Calculated properties

compound; system; method; remark; result
Mg + W system (two neutral atoms in free space); lowest-energy state found, with respect to the isolated atoms; scalar-relativistic MP2; "not checked against measurements; lacks spin-orbit coupling, which matters here"; "pair potential V(r) at r = 1 Å 107.8 eV; pair potential V(r) at r = 1.1 Å 71.70 eV; pair potential V(r) at r = 1.2 Å 47.28 eV; pair potential V(r) at r = 1.3 Å 31.32 eV; pair potential V(r) at r = 1.4 Å 21.31 eV; pair potential V(r) at r = 1.5 Å 14.98 eV"
amorphous In-Zn mixed oxide with a molar In-to-Zn ratio of 5:1; O atom (bonded to 3 In at 2.00 to 2.09 Å), defect-free, melt-quenched sample 2; r2SCAN with semicore states; "such values missed their lab check; a learned potential made the glass"; ¹⁷O quadrupolar coupling constant C_Q 4.40 MHz
a shorted capacitor of tetragonal (P4mm) PbTiO3 (001) between Pt(001) electrodes; 17 cation planes thick, ending in PbO, fcc Pt strained to fit the film, abrupt single-domain model, with La in place of all the outermost cations at its top interface, polarized away from the top interface, at the interface that the polarization points toward; r2SCAN+rVV10; not checked against measurements; "film–electrode spacing, measured from the outermost cations to the first electrode plane 2.68 Å; vertical buckling in the electrode's terminating layer at the interface 0.01 Å; area-normalized Bader charge of the adjacent half-electrode -2.02 e/nm²; mean Bader charge on the outermost oxygen atoms of the film -1.16 e; largest outward offset of the film's O from its terminal cation layer -0.43 Å"
ZrO2:In (Pca2₁, 6.25% cation-site substitution, 1.56% of O sites vacant for charge balance); 0 GPa, one Zr30In2O63 quasirandom supercell, lowest of the unconstrained ferroelectric switching paths found, 32 formula units; HSE06 on r2SCAN+rVV10 geometries; not checked against measurements; polarization switching barrier 29.5 meV per formula unit
0.5 ML O(3-fold hollow)/Mo(110)-(2×1); "surface Mo atom (bonded to O and 10 Mo, and to O of the adsorbate; 1.1 Å below the adsorbate-free surface's top heavy atom) beside intact adsorbed SiMe3(OMe), 0.89 nm⁻² coverage"; r2SCAN ΔSCF on r2SCAN+rVV10 geometries; "its lab check passed, but had no case like this; at best metastable, as a reacted form is lower"; "Mo 3d5/2 binding energy (referenced to the Fermi level, calibrated to one measured line) 228.20 eV; Mo 3d5/2 BE shift from the substrate signal 0.30 eV; Mo 3d5/2 initial-state shift vs. the substrate line 0.46 eV; final-state component of the Mo 3d5/2 CLS (referenced to the substrate line) -0.16 eV"
N on Se's site in free-standing monolayer SnSe (puckered); -; r2SCAN+rVV10; "one charge is never the lowest in HSE06 (negative U); such values missed their lab check"; "(+/0) charge transition level above the VBM 0.11 eV; (+/0) charge transition level below the CBM 1.27 eV; ε(+1/0) vs. vacuum -4.54 eV; (0/-) charge transition level above the VBM 0.27 eV; (0/-) charge transition level below the CBM 1.12 eV; ε(0/-1) vs. vacuum -4.38 eV"
O interstitial in a TiN(001)/amorphous ZrO2/TiN(001) stack with 5.2 additional O per nm²; interface 2, 9.1 Å from the electrode's outermost plane, within the amorphous ZrO2, 8.6×10¹³ per cm²; HSE06; "one site in one model; the defect moves or rebonds away from this site; includes a wider rearrangement of the stack; a lone defect's would differ; only one void was searched; not checked against measurements"; formation energy with E_F at the electrode Fermi level, relative to O2 molecules -2.03 eV
amorphous SiO2 with 4.1 OH/nm²; reaction OH* + MeSH → SMe* + H2O (MeSH = methanethiol), 1.45 nm² periodic slab model; ωB97M-V//r2SCAN+rVV10; "not checked against measurements; one patch of a glass that a learned potential made; the reference surface relaxed to a lower form; the slab has a lower form"; "ΔE_rxn (separated reactants → adsorbed products) 0.35 eV; ΔE_rxn (separated reactants → separated products) 0.76 eV; byproduct desorption energy, E_des 0.41 eV"